First-principles data

Q: What does r2SCAN give for LiBeAs (space group P4/nmm)?
A: The formation energy per atom is -0.6 eV/atom.

Task: estimate the r2SCAN result for Sc2GeP (space group No. 141).
Answer: formation energy per atom -1.1 eV/atom

Task: estimate the r²SCAN+rVV10 result for In2ZrSe3 (space group No. 11).
Answer: formation energy per atom -1.0 eV/atom

Task: estimate the r2SCAN result for ErCu2Ga2 (space group No. 139).
Answer: formation energy per atom -0.5 eV/atom

Q: What does HSE06 give for Sr2(CN2)F2 (space group No. 164)?
A: The formation energy per atom is -2.2 eV/atom.

Task: estimate the r2SCAN result for In2AlN3 (space group No. 36).
Answer: formation energy per atom -0.6 eV/atom

Q: What does r2SCAN give for LaTl2In (space group P4/mmm)?
A: The formation energy per atom is -0.5 eV/atom.

Q: What does r2SCAN give for Zn5Te4Se (space group No. 160)?
A: The formation energy per atom is -0.6 eV/atom.

Q: What does r2SCAN give for SrSn3Se4 (space group No. 6)?
A: The formation energy per atom is -0.9 eV/atom.

Q: What does r2SCAN give for LuPdAl (space group No. 189)?
A: The formation energy per atom is -0.9 eV/atom.

Q: What does r²SCAN+rVV10 give for PrBi3Se6 (space group No. 11)?
A: The formation energy per atom is -0.9 eV/atom.

Task: estimate the r2SCAN result for V8Ni (space group No. 139).
Answer: formation energy per atom -0.1 eV/atom

Task: estimate the r2SCAN result for Pd6Au3In (space group No. 11).
Answer: formation energy per atom -0.2 eV/atom

Task: estimate the HSE06 result for LiTlSnO4 (space group No. 26).
Answer: formation energy per atom -1.4 eV/atom

Task: estimate the HSE06 result for BeZnGe2As4 (space group I-42m).
Answer: formation energy per atom -0.2 eV/atom

Q: What does r2SCAN give for Y3O4Cl (space group No. 63)?
A: The formation energy per atom is -3.7 eV/atom.